{"formula": "orthorhombic SnCu5", "sg": "Cmmm, No. 65", "xc": "DFT (r2SCAN)", "longest Sn–neighbour distance in the first coordination sphere [Å]": 2.700}